Task: estimate the r2SCAN meta-GGA result for LaCuGa2Al (#119).
Answer: V_zz at the La nucleus 4.75 ×10²¹ V/m², EFG asymmetry parameter η at the La site 0.00, La quadrupolar coupling constant C_Q (absolute value) 23.7 MHz, position of the highest-frequency peak in the lanthanum NQR spectrum 5.07 MHz, V_zz at the Cu nucleus -2.26 ×10²¹ V/m² and EFG asymmetry parameter η at the Cu site 0.00